Relaxed structures from a DFT study of the reaction O-H* + Si(OMe)4 + MeNH2 → O-Si(OMe)3* + MeOH + MeNH2 (first ligand exchange) on α-cristobalite SiO2(101) with 4.9 single silanols per nm²

They can include metastable forms, forms that only their symmetry keeps from distorting, and reference structures, such as a clean host or a free molecule. Many lattices were held, and may come from another functional. Learned potentials proposed many of the starting structures, and made any amorphous part.

A slab (5 C, 33 H, 1 N, 68 O and 33 Si atoms), relaxed in r2SCAN+rVV10 with the first 40 atoms held:
140
Lattice="12.8567 0 0 -2.0524 12.6918 0 0 0 27.5" pbc="T T F"
H 7.08 2.814 6
H 3.353 5.987 6
H -0.375 9.16 6
H 8.755 12.333 6
H 1.73 0.184 6.474
H 10.859 3.357 6.474
H 7.132 6.53 6.474
H 3.405 9.703 6.474
O 5.86 1.102 7.332
O 2.133 4.275 7.332
O 11.262 7.448 7.332
O 7.535 10.621 7.332
Si 6.589 2.542 7.355
Si 2.862 5.715 7.355
Si -0.866 8.888 7.355
Si 8.264 12.061 7.355
Si 2.254 0.294 7.843
O 9.266 0.518 7.774
Si 11.383 3.467 7.843
O 5.539 3.691 7.774
Si 7.656 6.64 7.843
O 1.812 6.864 7.774
Si 3.929 9.813 7.843
O 10.942 10.037 7.774
O 0 2.816 7.898
O 9.129 5.989 7.898
O 5.402 9.162 7.898
O 1.675 12.335 7.898
Si 5.232 0.017 8.345
O 2.383 1.84 8.29
Si 1.505 3.19 8.345
O 11.512 5.013 8.29
Si 10.634 6.363 8.345
O 7.785 8.186 8.29
Si 6.907 9.536 8.345
O 4.058 11.358 8.29
O 7.806 2.577 8.414
O 4.078 5.75 8.414
O 0.351 8.923 8.414
O 9.48 12.096 8.414
Si 10.775 11.238 8.844
Si 9.109 1.719 8.854
O 10.409 2.678 8.866
Si 5.379 4.896 8.856
O 6.684 5.847 8.866
Si 1.645 8.066 8.853
O 2.956 9.013 8.868
O -0.774 12.189 8.868
O 1.547 3.825 9.826
O 10.655 7.002 9.827
O 6.983 10.149 9.829
O 5.249 0.615 9.851
O 1.395 7.508 10.348
O 10.514 10.652 10.322
O 8.94 1.148 10.357
O 5.195 4.362 10.372
O 0.122 2.11 11.215
O 9.247 5.297 11.239
Si 4.634 0.342 11.323
Si 0.891 3.535 11.265
Si 10.014 6.724 11.274
O 5.496 8.505 11.252
Si 6.307 9.909 11.266
O 1.798 11.618 11.301
O 5.309 11.141 11.544
O -0.149 4.719 11.617
O 3.634 1.56 11.692
O 8.973 7.9 11.651
Si 11.083 10.819 11.824
Si 9.429 1.335 11.89
Si 5.669 4.558 11.91
Si 1.924 7.658 11.87
O -0.317 10.144 11.909
O 3.402 7.021 11.969
O 10.908 0.731 12.133
O 7.144 3.938 12.14
O -1.622 12.376 12.23
O 9.519 2.897 12.299
O 2.052 9.2 12.345
O 5.805 0.332 12.443
Si 12.469 1.068 12.354
O 2.042 3.537 12.399
Si 8.698 4.283 12.383
O 5.766 6.109 12.365
O 11.186 6.736 12.388
Si 4.903 7.477 12.362
O 7.459 9.903 12.409
Si 1.173 10.568 12.377
O 8.398 0.539 12.843
Si 3.38 2.718 12.798
O 4.641 3.736 12.849
Si -0.365 5.855 12.751
O 0.92 6.833 12.84
Si 8.796 9.058 12.769
O 10.053 10.069 12.822
Si 5.1 12.182 12.777
O -0.142 1.733 13.827
O 8.891 4.976 13.85
O 5.001 8.16 13.835
O 1.081 11.227 13.837
H 4.823 9.111 13.894
H 0.772 1.683 14.148
H 9.808 5.043 14.157
O -0.722 5.14 14.174
O 4.95 11.373 14.152
O 3.055 2.106 14.263
H 6.157 2.271 14.305
H -0.375 4.249 14.304
H 8.372 7.485 14.29
O 8.636 8.412 14.256
H 8.366 11.772 14.385
H 1.783 11.203 14.517
H 3.752 1.586 14.712
H 5.808 11.109 14.714
H 7.258 1.343 15.343
C 6.298 1.864 15.306
H 7.361 9.795 15.327
C 8.046 11.73 15.428
O 5.22 0.952 15.573
N 6.993 10.714 15.567
H 9.688 0.018 15.683
H 2.358 9.131 15.711
H 6.288 2.685 16.029
O 2.646 11.135 15.99
H 4.029 9.59 16.114
H 8.922 11.535 16.054
C 2.975 9.786 16.328
H 6.647 10.682 16.521
Si 3.27 12.46 16.694
O 4.779 12.168 17.218
H 3.051 1.565 17.298
H 2.771 9.586 17.384
H 0.429 12.573 17.422
C 3.11 0.646 17.891
O 4.459 0.197 18.004
H 7.598 1.254 18.001
C 7.443 0.207 18.281
H 6.362 12.444 18.482
H 2.737 0.847 18.896
H 6.83 0.166 19.185

A slab (5 C, 33 H, 1 N, 68 O and 33 Si atoms), relaxed in r2SCAN+rVV10 with the first 40 atoms held:
140
Lattice="12.8567 0 0 -2.0524 12.6918 0 0 0 27.5" pbc="T T F"
H 7.08 2.814 6
H 3.353 5.987 6
H -0.375 9.16 6
H 8.755 12.333 6
H 1.73 0.184 6.474
H 10.859 3.357 6.474
H 7.132 6.53 6.474
H 3.405 9.703 6.474
O 5.86 1.102 7.332
O 2.133 4.275 7.332
O 11.262 7.448 7.332
O 7.535 10.621 7.332
Si 6.589 2.542 7.355
Si 2.862 5.715 7.355
Si -0.866 8.888 7.355
Si 8.264 12.061 7.355
Si 2.254 0.294 7.843
O 9.266 0.518 7.774
Si 11.383 3.467 7.843
O 5.539 3.691 7.774
Si 7.656 6.64 7.843
O 1.812 6.864 7.774
Si 3.929 9.813 7.843
O 10.942 10.037 7.774
O 0 2.816 7.898
O 9.129 5.989 7.898
O 5.402 9.162 7.898
O 1.675 12.335 7.898
Si 5.232 0.017 8.345
O 2.383 1.84 8.29
Si 1.505 3.19 8.345
O 11.512 5.013 8.29
Si 10.634 6.363 8.345
O 7.785 8.186 8.29
Si 6.907 9.536 8.345
O 4.058 11.358 8.29
O 7.806 2.577 8.414
O 4.078 5.75 8.414
O 0.351 8.923 8.414
O 9.48 12.096 8.414
Si 1.645 8.064 8.848
Si 10.775 11.239 8.841
Si 9.109 1.72 8.855
O 10.41 2.677 8.866
Si 5.379 4.897 8.861
O 6.685 5.848 8.865
O 2.954 9.013 8.87
O -0.773 12.187 8.871
O 5.274 0.644 9.829
O 1.551 3.804 9.839
O 10.698 6.997 9.823
O 6.909 10.152 9.845
O 1.39 7.468 10.327
O 10.497 10.648 10.315
O 8.95 1.151 10.36
O 5.201 4.38 10.385
O 0.154 2.075 11.239
O 9.286 5.246 11.186
O 1.834 11.615 11.232
Si 4.652 0.351 11.29
Si 0.921 3.502 11.29
Si 10.045 6.672 11.251
O 5.528 8.459 11.297
Si 6.306 9.88 11.319
O 3.625 1.547 11.645
O 8.982 7.837 11.599
O -0.122 4.684 11.654
Si 1.932 7.63 11.84
O -0.284 10.136 11.833
Si 11.105 10.786 11.803
O 5.309 11.058 11.77
Si 9.444 1.329 11.894
Si 5.677 4.545 11.928
O 3.404 6.986 11.955
O 10.921 0.715 12.135
O 7.165 3.946 12.131
O 9.539 2.887 12.319
O 2.085 9.182 12.261
Si 1.211 10.552 12.291
O -1.624 12.329 12.254
O 5.83 0.373 12.389
Si 12.484 1.035 12.371
O 2.066 3.502 12.431
Si 8.72 4.275 12.363
O 5.761 6.087 12.426
O 11.192 6.698 12.388
Si 4.888 7.449 12.4
O 7.527 9.867 12.399
Si 8.845 8.986 12.718
O 8.424 0.535 12.85
Si 3.407 2.663 12.803
O 4.66 3.693 12.848
Si -0.345 5.839 12.765
O 0.924 6.837 12.833
O 10.118 9.973 12.802
Si 5.079 12.236 12.876
O 8.939 5.034 13.797
O 1.192 11.177 13.773
O -0.129 1.679 13.851
O 4.938 8.149 13.868
H 9.849 5.02 14.131
H 4.368 8.916 14.055
H 0.784 1.626 14.174
O 3.119 1.979 14.239
O -0.699 5.159 14.205
H 8.559 7.337 14.204
O 8.646 8.301 14.192
H 1.955 10.879 14.326
O 4.94 11.631 14.348
H 8.41 11.601 14.262
H -0.32 4.288 14.374
H 3.771 1.331 14.592
H 5.796 2.48 14.758
H 6.257 10.715 14.804
H 7.435 9.467 15.009
H 7.191 1.444 15.117
O 5.304 0.541 15.24
O 3.211 10.272 15.231
C 8.146 11.418 15.302
C 6.156 1.674 15.4
N 7.092 10.374 15.353
H 1.534 9.105 15.573
H 7.734 12.328 15.735
Si 3.842 11.755 15.829
H 9.022 11.086 15.857
H 3.095 8.348 15.956
C 2.523 9.279 16.007
H 6.716 10.297 16.298
H 6.147 2.02 16.442
H 0.935 11.563 16.406
O 5.25 11.734 16.737
H 3.392 0.493 16.992
H 2.418 9.593 17.045
O 2.855 11.781 17.219
C 1.488 12.114 17.182
C 5.318 11.989 18.134
H 1.043 11.869 18.152
H 6.882 0.239 18.394
H 6.378 12.053 18.403
H 4.842 11.194 18.713

A slab (5 C, 33 H, 1 N, 68 O and 33 Si atoms), relaxed in r2SCAN+rVV10 with the first 40 atoms held:
140
Lattice="12.8567 0 0 -2.0524 12.6918 0 0 0 27.5" pbc="T T F"
H 7.08 2.814 6
H 3.353 5.987 6
H -0.375 9.16 6
H 8.755 12.333 6
H 1.73 0.184 6.474
H 10.859 3.357 6.474
H 7.132 6.53 6.474
H 3.405 9.703 6.474
O 5.86 1.102 7.332
O 2.133 4.275 7.332
O 11.262 7.448 7.332
O 7.535 10.621 7.332
Si 6.589 2.542 7.355
Si 2.862 5.715 7.355
Si -0.866 8.888 7.355
Si 8.264 12.061 7.355
Si 2.254 0.294 7.843
O 9.266 0.518 7.774
Si 11.383 3.467 7.843
O 5.539 3.691 7.774
Si 7.656 6.64 7.843
O 1.812 6.864 7.774
Si 3.929 9.813 7.843
O 10.942 10.037 7.774
O 0 2.816 7.898
O 9.129 5.989 7.898
O 5.402 9.162 7.898
O 1.675 12.335 7.898
Si 5.232 0.017 8.345
O 2.383 1.84 8.29
Si 1.505 3.19 8.345
O 11.512 5.013 8.29
Si 10.634 6.363 8.345
O 7.785 8.186 8.29
Si 6.907 9.536 8.345
O 4.058 11.358 8.29
O 7.806 2.577 8.414
O 4.078 5.75 8.414
O 0.351 8.923 8.414
O 9.48 12.096 8.414
Si 9.111 1.721 8.846
Si 10.775 11.237 8.842
O 10.407 2.682 8.866
Si 5.378 4.893 8.853
O 6.682 5.848 8.866
Si 1.65 8.067 8.856
O 2.958 9.016 8.866
O -0.776 12.189 8.87
O 5.275 0.642 9.833
O 1.545 3.808 9.837
O 10.637 6.995 9.834
O 6.918 10.181 9.825
O 8.972 1.116 10.339
O 10.512 10.639 10.317
O 5.188 4.322 10.351
O 1.443 7.511 10.358
O 0.074 2.136 11.235
O 1.838 11.61 11.235
Si 4.639 0.35 11.289
Si 0.895 3.536 11.284
O 9.247 5.305 11.282
Si 10.024 6.723 11.299
O 5.567 8.46 11.271
Si 6.304 9.901 11.286
O 3.607 1.543 11.643
O -0.11 4.748 11.638
O 8.995 7.908 11.699
O 5.256 11.052 11.7
Si -1.738 10.821 11.802
Si 9.446 1.323 11.869
Si 5.684 4.486 11.885
Si 1.962 7.69 11.883
O -0.283 10.154 11.874
O 3.442 7.063 12.038
O 7.159 3.858 12.085
O 10.91 0.689 12.19
O -1.599 12.384 12.183
O 9.557 2.882 12.252
O 5.804 6.039 12.318
O 2.077 9.237 12.338
O 5.808 0.376 12.41
Si 12.479 1.06 12.361
O 2.038 3.492 12.425
Si 8.695 4.245 12.385
O 11.212 6.748 12.393
Si 4.979 7.422 12.375
O 7.515 9.961 12.364
Si 1.2 10.61 12.356
O 8.413 0.513 12.803
Si 3.387 2.666 12.791
O 4.641 3.691 12.825
Si -0.33 5.887 12.769
O 0.95 6.869 12.846
Si 8.826 9.098 12.777
O 10.102 10.088 12.834
Si 5.069 12.215 12.818
O 1.103 11.331 13.773
O -0.11 1.67 13.851
O 8.829 4.868 13.878
O 5.225 8.031 13.866
H 8.035 11.947 13.909
H 4.84 8.89 14.08
H 0.813 1.628 14.151
O 3.089 2.005 14.239
H 9.725 5.024 14.205
O -0.679 5.198 14.203
O 8.622 8.586 14.308
O 4.932 11.547 14.271
H -0.241 4.366 14.409
H 7.922 7.936 14.448
H 1.833 11.415 14.472
H 6.732 2.334 14.587
H 3.76 1.429 14.653
H 2.839 9.429 14.697
H 7.678 10.681 14.884
N 7.919 11.673 14.887
H 9.986 11.34 15.204
H 5.219 2.945 15.29
H 7.052 12.257 15.275
C 6.047 2.25 15.437
O 5.499 0.937 15.544
H 11.455 0.277 15.619
O 2.867 11.297 15.601
C 2.952 9.885 15.688
C 9.169 11.907 15.65
Si 4.351 12.231 15.734
O 7.999 0.371 15.808
H 3.904 9.557 16.121
H 6.58 2.544 16.343
H 2.144 9.503 16.322
H 9.031 1.892 16.73
H 9.015 11.587 16.679
C 8.464 0.991 16.996
O 4.729 11.601 17.232
H 9.107 0.312 17.569
H 7.642 1.276 17.658
H 2.796 11.347 17.982
C 3.843 11.168 18.244
H 3.979 10.098 18.437
H 4.076 11.714 19.165

A slab (5 C, 33 H, 1 N, 68 O and 33 Si atoms), relaxed in r2SCAN+rVV10 with the first 40 atoms held:
140
Lattice="12.8567 0 0 -2.0524 12.6918 0 0 0 27.5" pbc="T T F"
H 7.08 2.814 6
H 3.353 5.987 6
H -0.375 9.16 6
H 8.755 12.333 6
H 1.73 0.184 6.474
H 10.859 3.357 6.474
H 7.132 6.53 6.474
H 3.405 9.703 6.474
O 5.86 1.102 7.332
O 2.133 4.275 7.332
O 11.262 7.448 7.332
O 7.535 10.621 7.332
Si 6.589 2.542 7.355
Si 2.862 5.715 7.355
Si -0.866 8.888 7.355
Si 8.264 12.061 7.355
Si 2.254 0.294 7.843
O 9.266 0.518 7.774
Si 11.383 3.467 7.843
O 5.539 3.691 7.774
Si 7.656 6.64 7.843
O 1.812 6.864 7.774
Si 3.929 9.813 7.843
O 10.942 10.037 7.774
O 0 2.816 7.898
O 9.129 5.989 7.898
O 5.402 9.162 7.898
O 1.675 12.335 7.898
Si 5.232 0.017 8.345
O 2.383 1.84 8.29
Si 1.505 3.19 8.345
O 11.512 5.013 8.29
Si 10.634 6.363 8.345
O 7.785 8.186 8.29
Si 6.907 9.536 8.345
O 4.058 11.358 8.29
O 7.806 2.577 8.414
O 4.078 5.75 8.414
O 0.351 8.923 8.414
O 9.48 12.096 8.414
Si 9.111 1.724 8.845
Si 5.374 4.891 8.846
Si 10.774 11.234 8.849
O 10.41 2.679 8.866
O 6.679 5.844 8.867
Si 1.653 8.067 8.857
O 2.955 9.023 8.864
O -0.775 12.187 8.869
O 5.255 0.646 9.832
O 1.521 3.826 9.829
O 10.698 6.988 9.829
O 6.916 10.174 9.833
O 5.142 4.286 10.324
O 10.515 10.632 10.324
O 8.959 1.153 10.351
O 1.488 7.514 10.365
O 9.211 5.334 11.215
Si 4.617 0.381 11.289
O 0.153 2.134 11.284
Si 0.903 3.574 11.297
Si 10.047 6.72 11.277
O 5.552 8.489 11.301
Si 6.325 9.909 11.309
O 1.808 11.646 11.273
O 9.033 7.935 11.602
O 3.602 1.575 11.662
O -0.128 4.754 11.668
O 5.312 11.104 11.717
Si 5.698 4.469 11.83
Si 11.095 10.799 11.826
Si 9.472 1.387 11.865
Si 1.98 7.696 11.901
O -0.29 10.15 11.899
O 7.168 3.817 11.962
O 10.923 0.737 12.148
O 3.455 7.07 12.115
O 5.84 6.031 12.209
O -1.616 12.362 12.199
O 9.58 2.943 12.275
Si 8.672 4.287 12.33
O 2.097 9.252 12.34
O 5.814 0.417 12.385
Si 12.494 1.057 12.378
O 2.09 3.592 12.393
O 11.184 6.7 12.421
Si 5.008 7.405 12.384
O 7.52 9.938 12.397
Si 1.195 10.597 12.356
O 8.416 0.624 12.827
Si 3.394 2.729 12.785
O 4.695 3.695 12.836
Si -0.319 5.888 12.825
O 0.933 6.914 12.841
Si 8.82 9.043 12.758
Si 5.107 12.304 12.769
O 10.099 10.032 12.851
O 8.76 4.979 13.792
O 1.135 11.314 13.798
O -0.17 1.625 13.889
O 5.207 7.985 13.89
H 0.74 1.777 14.184
O 3.062 2.094 14.24
H 8.75 7.376 14.238
H 6.121 8.141 14.169
O 8.478 8.303 14.171
O -0.416 5.267 14.303
O 4.931 11.734 14.278
H 6.575 2.168 14.368
H 9.35 4.503 14.439
H 11.775 4.586 14.531
H 1.735 11.129 14.542
H 10.427 0.687 14.59
H 3.683 1.452 14.621
H 3.613 9.236 15.128
H 10.293 2.677 15.34
C 6.146 2.078 15.371
O 10.44 3.695 15.352
H 9.114 0.713 15.541
O 5.38 0.864 15.49
N 10.07 1.054 15.468
H 5.467 2.914 15.534
Si 4.1 12.123 15.604
O 2.898 11.058 15.882
C 3.182 9.651 16.041
H 6.948 2.106 16.117
H 2.238 9.155 16.265
H 11.905 0.834 16.448
C 10.87 0.514 16.576
H 8.795 12.112 16.632
C 10.474 4.122 16.711
H 10.511 5.213 16.725
O 5.209 12.137 16.796
H 3.879 9.498 16.871
H 11.366 3.737 17.22
H 9.579 3.792 17.253
H 10.499 0.917 17.521
C 4.84 12.364 18.155
H 6.597 0.715 18.311
H 4.01 11.715 18.455
H 5.708 12.141 18.778

A slab (5 C, 33 H, 1 N, 68 O and 33 Si atoms), relaxed in r2SCAN+rVV10 with the first 40 atoms held:
140
Lattice="12.8567 0 0 -2.0524 12.6918 0 0 0 27.5" pbc="T T F"
H 7.08 2.814 6
H 3.353 5.987 6
H -0.375 9.16 6
H 8.755 12.333 6
H 1.73 0.184 6.474
H 10.859 3.357 6.474
H 7.132 6.53 6.474
H 3.405 9.703 6.474
O 5.86 1.102 7.332
O 2.133 4.275 7.332
O 11.262 7.448 7.332
O 7.535 10.621 7.332
Si 6.589 2.542 7.355
Si 2.862 5.715 7.355
Si -0.866 8.888 7.355
Si 8.264 12.061 7.355
Si 2.254 0.294 7.843
O 9.266 0.518 7.774
Si 11.383 3.467 7.843
O 5.539 3.691 7.774
Si 7.656 6.64 7.843
O 1.812 6.864 7.774
Si 3.929 9.813 7.843
O 10.942 10.037 7.774
O 0 2.816 7.898
O 9.129 5.989 7.898
O 5.402 9.162 7.898
O 1.675 12.335 7.898
Si 5.232 0.017 8.345
O 2.383 1.84 8.29
Si 1.505 3.19 8.345
O 11.512 5.013 8.29
Si 10.634 6.363 8.345
O 7.785 8.186 8.29
Si 6.907 9.536 8.345
O 4.058 11.358 8.29
O 7.806 2.577 8.414
O 4.078 5.75 8.414
O 0.351 8.923 8.414
O 9.48 12.096 8.414
Si 9.111 1.724 8.846
Si 5.374 4.891 8.847
Si 10.774 11.234 8.849
O 10.411 2.679 8.866
O 6.679 5.844 8.867
Si 1.653 8.067 8.857
O 2.955 9.023 8.864
O -0.776 12.187 8.869
O 5.255 0.645 9.832
O 1.523 3.827 9.828
O 10.7 6.987 9.829
O 6.916 10.173 9.834
O 5.143 4.286 10.325
O 10.513 10.628 10.322
O 8.957 1.156 10.352
O 1.487 7.513 10.365
O 9.216 5.325 11.211
Si 4.619 0.374 11.289
O 0.158 2.128 11.278
Si 0.905 3.57 11.295
Si 10.048 6.713 11.275
O 5.553 8.483 11.297
Si 6.326 9.903 11.31
O 1.812 11.638 11.268
O 9.031 7.926 11.601
O 3.6 1.566 11.667
O -0.129 4.748 11.667
O 5.313 11.096 11.723
Si 5.697 4.465 11.832
Si 11.095 10.791 11.822
Si 9.472 1.386 11.867
Si 1.979 7.693 11.9
O -0.29 10.144 11.89
O 7.168 3.815 11.964
O 10.925 0.738 12.142
O 3.455 7.068 12.113
O 5.837 6.026 12.216
O -1.616 12.354 12.195
O 9.578 2.94 12.285
Si 8.673 4.287 12.331
O 2.095 9.248 12.344
O 5.815 0.408 12.386
Si 12.496 1.052 12.371
O 2.092 3.588 12.391
O 11.185 6.694 12.42
Si 5.007 7.403 12.383
O 7.522 9.93 12.397
Si 1.194 10.593 12.352
O 8.418 0.619 12.827
Si 3.393 2.722 12.787
O 4.695 3.686 12.836
Si -0.319 5.882 12.823
O 0.933 6.907 12.839
Si 8.821 9.034 12.758
O 10.101 10.023 12.849
Si 5.109 12.299 12.772
O 8.759 4.99 13.787
O 1.126 11.314 13.792
O -0.166 1.617 13.883
O 5.207 7.988 13.887
H 0.744 1.76 14.181
O 3.055 2.091 14.243
H 8.742 7.36 14.226
H 6.121 8.134 14.17
O 8.482 8.291 14.17
O -0.417 5.26 14.3
O 4.937 11.734 14.284
H 6.535 2.169 14.351
H 9.346 4.52 14.443
H 11.77 4.581 14.521
H 1.729 11.132 14.535
H 10.542 0.752 14.602
H 3.673 1.448 14.627
H 3.645 9.233 15.132
H 9.156 0.691 15.445
C 6.142 2.066 15.367
H 10.283 2.696 15.358
O 10.434 3.714 15.355
O 5.374 0.854 15.493
N 10.1 1.068 15.46
H 5.475 2.904 15.569
Si 4.093 12.111 15.606
O 2.886 11.046 15.863
C 3.166 9.639 16.025
H 6.971 2.078 16.084
H 2.213 9.138 16.195
C 10.838 0.515 16.604
H 11.867 0.878 16.566
H 8.805 12.111 16.615
C 10.54 4.156 16.704
H 10.725 5.232 16.694
O 5.188 12.113 16.809
H 3.819 9.483 16.889
H 11.377 3.665 17.211
H 9.616 3.96 17.261
H 10.383 0.863 17.534
C 4.799 12.334 18.165
H 6.53 0.678 18.316
H 3.981 11.666 18.456
H 5.665 12.132 18.797

A slab (5 C, 33 H, 1 N, 68 O and 33 Si atoms), relaxed in r2SCAN+rVV10 with the first 40 atoms held:
140
Lattice="12.8567 0 0 -2.0524 12.6918 0 0 0 27.5" pbc="T T F"
H 7.08 2.814 6
H 3.353 5.987 6
H -0.375 9.16 6
H 8.755 12.333 6
H 1.73 0.184 6.474
H 10.859 3.357 6.474
H 7.132 6.53 6.474
H 3.405 9.703 6.474
O 5.86 1.102 7.332
O 2.133 4.275 7.332
O 11.262 7.448 7.332
O 7.535 10.621 7.332
Si 6.589 2.542 7.355
Si 2.862 5.715 7.355
Si -0.866 8.888 7.355
Si 8.264 12.061 7.355
Si 2.254 0.295 7.843
O 9.267 0.518 7.773
Si 11.383 3.467 7.843
O 5.539 3.691 7.773
Si 7.656 6.64 7.843
O 1.812 6.864 7.773
Si 3.929 9.813 7.843
O 10.941 10.037 7.773
O 0 2.816 7.898
O 9.129 5.989 7.898
O 5.402 9.162 7.898
O 1.675 12.335 7.898
Si 5.232 0.017 8.345
O 2.383 1.84 8.29
Si 1.505 3.19 8.345
O 11.512 5.013 8.29
Si 10.634 6.363 8.345
O 7.785 8.186 8.29
Si 6.907 9.536 8.345
O 4.058 11.358 8.29
O 7.806 2.577 8.414
O 4.078 5.75 8.414
O 0.351 8.923 8.414
O 9.481 12.096 8.414
Si 9.102 1.721 8.847
Si 5.379 4.89 8.847
Si 10.773 11.24 8.849
O 10.41 2.671 8.865
O 6.679 5.849 8.865
Si 1.652 8.068 8.86
O 2.956 9.02 8.867
O -0.77 12.183 8.87
O 5.285 0.624 9.837
O 1.554 3.801 9.838
O 10.7 7.011 9.818
O 6.904 10.164 9.835
O 8.871 1.159 10.338
O 5.194 4.277 10.328
O 10.497 10.69 10.343
O 1.47 7.53 10.38
O 9.267 5.274 11.159
Si 10.026 6.701 11.242
Si 4.665 0.367 11.301
O 0.17 2.088 11.274
Si 0.939 3.514 11.299
O 5.461 8.524 11.291
Si 6.267 9.932 11.301
O 1.829 11.634 11.285
O 3.625 1.566 11.614
O -0.103 4.707 11.634
O 8.97 7.87 11.583
O 5.29 11.145 11.695
Si 9.422 1.342 11.846
Si 5.703 4.497 11.849
Si 1.928 7.698 11.928
O -0.349 10.181 11.927
Si 11.026 10.815 11.863
O 10.891 0.686 11.956
O 7.186 3.898 12.071
O 5.803 6.071 12.182
O 3.404 7.097 12.174
O 9.586 2.903 12.255
Si 8.731 4.267 12.318
O 5.807 0.394 12.437
Si 12.404 1.069 12.371
O 2.102 3.542 12.421
O 11.174 6.703 12.385
Si 4.967 7.435 12.386
O 1.986 9.248 12.406
O 7.466 9.885 12.391
Si 1.142 10.636 12.352
O -1.709 12.347 12.377
Si 8.755 8.983 12.737
O 8.413 0.6 12.848
Si 3.437 2.687 12.772
O 4.678 3.725 12.824
Si -0.362 5.84 12.757
O 10.043 9.961 12.83
O 0.886 6.867 12.855
Si 5.099 12.268 12.871
O 12.516 1.818 13.807
O 8.933 5.016 13.762
O 1.139 11.392 13.794
O 5.205 7.991 13.897
H 8.62 11.773 14.033
H 9.83 4.96 14.124
H 6.122 8.175 14.147
O 8.445 8.226 14.149
H 3.39 1.001 14.197
O 3.27 1.96 14.212
O -0.706 5.122 14.181
H 8.622 7.274 14.163
H -0.41 4.206 14.271
O 5.023 11.675 14.343
H -0.484 8.832 14.386
H 0.37 11.184 14.375
H -0.126 1.276 14.595
H 2.642 9.718 14.611
H 4.34 10.979 14.679
C 8.382 11.928 15.087
H 10.482 0.306 15.314
H 10.851 8.799 15.299
H 3.922 9.018 15.331
C -0.981 9.179 15.295
N 3.375 9.873 15.296
O -0.98 10.621 15.278
H 7.37 11.569 15.271
O 9.281 11.191 15.922
O 0.368 0.343 16.002
H 1.638 1.945 16.218
H -0.444 8.819 16.175
Si 10.832 11.447 16.235
H 2.422 0.37 16.415
H 2.187 11.123 16.478
C 1.516 0.945 16.629
C 2.799 10.226 16.593
H 2.174 9.436 17.028
H 3.601 10.457 17.296
H 1.367 0.992 17.711
O -1.701 10.953 17.744
H 9.277 10.85 18.638
C 10.288 11.211 18.846
H 10.243 12.283 19.069
H 10.69 10.687 19.714

A slab (5 C, 33 H, 1 N, 68 O and 33 Si atoms), relaxed in r2SCAN+rVV10 with the first 40 atoms held:
140
Lattice="12.8567 0 0 -2.0524 12.6918 0 0 0 27.5" pbc="T T F"
H 7.08 2.814 6
H 3.353 5.987 6
H -0.375 9.16 6
H 8.755 12.333 6
H 1.73 0.184 6.474
H 10.859 3.357 6.474
H 7.132 6.53 6.474
H 3.405 9.703 6.474
O 5.86 1.102 7.332
O 2.133 4.275 7.332
O 11.262 7.448 7.332
O 7.535 10.621 7.332
Si 6.589 2.542 7.355
Si 2.862 5.715 7.355
Si -0.866 8.888 7.355
Si 8.264 12.061 7.355
Si 2.254 0.295 7.843
O 9.267 0.518 7.773
Si 11.383 3.467 7.843
O 5.539 3.691 7.773
Si 7.656 6.64 7.843
O 1.812 6.864 7.773
Si 3.929 9.813 7.843
O 10.941 10.037 7.773
O 0 2.816 7.898
O 9.129 5.989 7.898
O 5.402 9.162 7.898
O 1.675 12.335 7.898
Si 5.232 0.017 8.345
O 2.383 1.84 8.29
Si 1.505 3.19 8.345
O 11.512 5.013 8.29
Si 10.634 6.363 8.345
O 7.785 8.186 8.29
Si 6.907 9.536 8.345
O 4.058 11.358 8.29
O 7.806 2.577 8.414
O 4.078 5.75 8.414
O 0.351 8.923 8.414
O 9.481 12.096 8.414
Si 9.103 1.721 8.846
Si 5.379 4.889 8.847
Si 10.773 11.24 8.849
O 10.411 2.671 8.865
O 6.679 5.849 8.865
Si 1.652 8.067 8.86
O 2.955 9.02 8.867
O -0.77 12.184 8.871
O 5.282 0.621 9.839
O 1.556 3.803 9.837
O 10.702 7.012 9.818
O 6.905 10.164 9.835
O 8.87 1.16 10.337
O 5.196 4.275 10.328
O 10.5 10.687 10.343
O 1.472 7.527 10.379
O 9.266 5.279 11.158
Si 10.027 6.705 11.242
Si 4.668 0.369 11.306
O 0.176 2.088 11.268
Si 0.941 3.515 11.298
O 5.462 8.529 11.296
Si 6.27 9.937 11.302
O 1.829 11.638 11.302
O 3.629 1.569 11.621
O -0.104 4.705 11.636
O 8.974 7.877 11.581
O 5.295 11.151 11.695
Si 9.427 1.346 11.842
Si 5.707 4.498 11.847
O 10.896 0.687 11.945
Si 1.932 7.694 11.926
O -0.346 10.179 11.932
Si 11.029 10.814 11.863
O 7.189 3.896 12.07
O 9.593 2.907 12.248
O 5.811 6.073 12.174
O 3.408 7.093 12.172
Si 8.733 4.269 12.316
O 5.813 0.399 12.438
Si 12.408 1.069 12.365
O 2.103 3.545 12.421
O 11.176 6.705 12.384
Si 4.971 7.433 12.384
O 1.992 9.244 12.404
O 7.469 9.891 12.392
Si 1.146 10.63 12.359
O -1.705 12.346 12.373
Si 8.757 8.988 12.737
O 8.42 0.608 12.848
Si 3.44 2.693 12.776
O 4.68 3.732 12.826
Si -0.361 5.84 12.756
O 10.047 9.964 12.833
O 0.889 6.865 12.854
Si 5.107 12.275 12.871
O 12.516 1.811 13.803
O 8.934 5.015 13.761
O 1.141 11.37 13.811
O 5.21 7.979 13.898
H 9.829 4.957 14.127
O 8.443 8.223 14.145
H 8.64 11.849 14.062
H 3.373 1.01 14.207
O 3.272 1.972 14.218
O -0.706 5.127 14.183
H 8.621 7.271 14.156
H 6.127 8.159 14.152
H -0.409 4.211 14.277
O 5.037 11.684 14.343
H -0.52 8.771 14.365
H 0.382 11.138 14.396
H -0.111 1.252 14.577
H 2.595 9.814 14.701
H 4.361 10.982 14.678
C 8.41 11.909 15.128
H 3.913 9.001 15.226
H 10.804 8.783 15.262
C -1.009 9.106 15.282
N 3.406 9.877 15.307
O -0.927 10.543 15.333
H 7.408 11.513 15.291
H 10.491 0.264 15.446
O 0.423 0.29 15.918
O 9.334 11.121 15.886
H -0.5 8.668 16.147
H 1.641 1.926 16.154
Si 10.863 11.415 16.241
H 2.411 0.391 16.571
C 1.477 0.961 16.63
C 3.005 10.171 16.681
H 2.431 11.102 16.692
H 2.397 9.382 17.142
H 3.894 10.324 17.297
H 1.194 1.094 17.677
H 0.174 10.313 17.689
O -1.781 11.048 17.803
C -0.557 10.676 18.419
H -0.126 11.533 18.948
H -0.76 9.883 19.142
